## adsorbate-free GaAs(110), reaction PH2C(CH3)3(g) → PHC(CH3)3* + H* (dissociative adsorption; PHC(CH3)3 goes to the Ga atom and H to the As atom) at two bonded surface atoms (bare Ga and bare As), 1.35 nm² cell
rev-vdW-DF2//r2SCAN+rVV10 results
remark: r2SCAN+rVV10 missed its lab check on barriers
activation barrier relative to the adsorbed state: 1.42 eV
apparent activation energy (TS relative to the separated reactants): 0.42 eV
backward reaction barrier: 0.88 eV

## hydroxylated m-HfO2 (-111) with 2.3/nm² terminal OH and 2.3/nm² bridging OH, subsequently modified by replacing OH with Br (3.1/nm²), recoil ejection of Br from the surface, kick along the outward normal to the Br atom, which has 2 Br-Hf bonds to the surface and lies 0.29 Å below the highest atom, 1.31 nm² cell at 0 K
DFT-r2SCAN results
remark: not checked against measurements
ΔE for removal of neutral Br to infinity (all atoms frozen): 5.12 eV

## amorphous In-Zn oxide (In:Zn = 1:3), Zn atom (bonded to 4 O and 1 H; to 4 O without the defect; 1.73 Å from the defect) at two interstitial H from a split H2 (charge 0; as one H on metal and a hydroxyl; the metals nearest to either H are Zn at 1.6 Å, Zn at 1.7 Å, Zn at 2.5 Å, Zn at 2.5 Å and In at 2.7 Å)
LAK on r2SCAN geometries results
remark: such values missed their lab check; a learned potential made the glass; includes a lasting rearrangement of the glass
⁶⁷Zn quadrupolar coupling constant C_Q: -20.2 MHz

## non-polar orthorhombic (Pbcn) HfO2 with Y on 9.38% of the cation sites and V on 9.38% of the cation sites, stress-free, one quasi-random Hf26Y3V3O64 cell
r2SCAN+rVV10 results
ECN of Y: 5.6
mean bond distance of Y to its bonded neighbours: 2.222 angstrom
ECN of Hf: 5.7
mean bond distance of Hf to its bonded neighbours: 2.076 angstrom
ECN of V: 4.8
mean bond distance of V to its bonded neighbours: 1.837 angstrom

## amorphous In-Ga-Zn oxide (In:Ga:Zn = 1:4:1), Ga atom (bonded to 4 O; to 6 O without the defect; 3.99 Å from the defect) at interstitial H (charge -1; as a hydroxyl; nearest metals Ga at 2.5 Å, In at 2.7 Å, In at 2.8 Å, In at 3.2 Å and Ga at 3.2 Å)
HSE06 on r2SCAN geometries results
remark: such values missed their lab check; a learned potential made the glass; metals trap two of the electrons, and in HSE06 such forms are almost never as stable as charge +1
⁷¹Ga QCC (C_Q): 26.0 MHz

## reaction Co(tmeda)Cl2* → Co(tmeda)Cl* + Cl* on Co/Si-terminated CoSi(100) precovered with 2.6 N(CH3)2 per nm², 1.56 nm² cell, tmeda: tetramethylethylenediamine
harmonic transition-state theory on rev-vdW-DF2 results
remark: this method missed its lab check on clean surfaces' barriers; an adsorbed state may be short-lived; no saddle was found on the path; may be too fast, as any rise to the separated fragments isn't counted
log10(kf/s⁻¹) at 200 °C: 13.0
log10(kf/s⁻¹) at 300 °C: 13.1
log10(kf/s⁻¹) at 400 °C: 13.1

## perovskite polymorph of KTaO3, (110) film at -2% biaxial strain, space group Cmmm, pseudocubic axes a ≤ b
r2SCAN+rVV10 results
remark: not checked against measurements
cell length a: 3.970 angstrom
length of lattice vector b: 3.970 angstrom
c: 3.902 angstrom
Vf.u.: 61.46 Å^3
mean angle subtended at a shared anion by adjacent octahedral cations: 180.0 degrees
max. cell-angle deviation from 90°: 1.9 degrees

## 4H-SiC, pair made of magnesium replacing silicon and vanadium replacing silicon, 4H polytype, charge -2, C1 symmetry, local vibrational mode: the 2nd highest of 4, mostly of atoms other than the defect's Mg, in a phonon gap
DFT-r2SCAN results
higher of the kinetic energy distribution (KED) fractions for the 2 carbon atoms 2.08 Å from the defect's magnesium: 0.45
mode kinetic energy fraction on the defect Mg: 0.06
kinetic energy fraction of the mode localized on a C neighbor at 2.09 Å from the defect Mg: 0.05
lower of the kinetic energy distribution (KED) fractions for the 2 carbon atoms 2.08 Å from the defect's magnesium: 0.05

## Si, Ga_Si-Mn_i associate, charge +1, spin 5/2, about C3v symmetry, nucleus: Si with 4 Si at 2.34 to 2.42 Å and 1 Mn at 2.52 Å, 2.52 Å from the atom with the most spin, mean of 3 alike
PBEsol on HSE06 geometries results
remark: the isotropic part lacks core polarization
²⁹Si Fermi contact term: 3.09 MHz
²⁹Si anisotropic hyperfine parameter b (with A∥ = a + 2b): 1.02 MHz

## bare Rh(111) slab, C atom (in C5H7O2; bonded to O and 2 C, and to Rh of the surface; one of 2 alike) of the adsorbed product of the step Cu(acac)2 → Cu(acac)* + acac*, coverage 1.01 per nm²
r2SCAN+rVV10 results
remark: the product may have lower forms
bond distance R(C–O): 1.38 angstrom
minimum bond distance r_min(C–C): 1.49 angstrom
longest C-C bond distance: 1.51 angstrom
C–Rh bond length to the surface: 2.08 angstrom
height relative to the topmost heavy atom of the surface before adsorption: 2.0 angstrom

## first intermediate in the aqueous oxidation of the Ge-Ge bond of GeH2(OH)-GeH3 (a cluster model of germanium) by H2O2 with HCl, 3 further explicit waters, etchant at 1 mol/L, its parts already together, multistep oxidation; at this point: adduct
ωB97M-V/SMD//B3LYP-D4 results
bond order (Wiberg) of the Ge–Ge linkage to the departing fragment: 0.97
IAO atomic charge at the Ge centre: 0.62 e
intrinsic atomic orbital (IAO) charge of the departing germanium: 0.31 e

## amorphous In-Ga-Zn oxide (In:Ga:Zn = 1:3:2), O atom (bonded to 1 In, 1 Ga and 2 Zn; 3.63 Å from the defect) at an O vacancy holding one H (charge +1; as H on metal; the missing O was bonded to 2 Ga and 2 Zn; nearest metals Zn at 1.7 Å, Ga at 1.9 Å, Ga at 2.3 Å, Zn at 2.4 Å and Ga at 3.4 Å)
LAK on r2SCAN geometries results
remark: such values missed their lab check; a learned potential made the glass
¹⁷O C_Q: 3.41 MHz